Computed values

Crystal  Space group  Case  Functional  Remark  Defect formation energy [eV]
monoclinic Ag5 Mg5 Zn2  #12  neutral Ag vacancy (VAg) (13-fold site), pure-element reservoirs, 36-atom supercell  DFT (r2SCAN)  -  0.88
cubic Fe1 Ga1 Nb1 Ni1  #216  neutral Fe vacancy (VFe), pure-element reservoirs, 32-atom supercell  SevenNet-l3i5 (machine-learned potential)  -  0.16
orthorhombic Hf3 Ru4 Zr1  #47  neutral antisite Zr on the Ru sublattice (ZrRu) (next to 4 Hf and 4 Zr), pure-element reservoirs, 32-atom supercell  OFR2  doubtful: it includes the strain energy of another functional's geometry  2.68
monoclinic Cd1 Mg1 Se3 Zn1  #8  neutral Mg vacancy (VMg), pure-element reservoirs, 36-atom supercell  DFT (PBEsol)  doubtful  4.72
tetragonal Ba2 Rh1  #136  neutral O at an interstitial site (O_i), 24-atom simulation cell, Ba-rich chemical potentials  DFT (PBEsol)  -  -4.36
BaYZn2Ge2  P63/mmc  neutral Y vacancy, 36-atom cell, from the pure elements  SevenNet-l3i5 (machine-learned potential)  -  2.42
tetragonal Ag1 Pd7 Se2  #139  neutral Pd vacancy (VPd) (12-fold site), pure-element reservoirs, 30-atom supercell  DFT (r2SCAN)  -  1.33
tetragonal Ag1 Au1 In1  #107  neutral Ag vacancy (VAg), pure-element reservoirs, 27-atom supercell  DFT (PBEsol)  -  0.29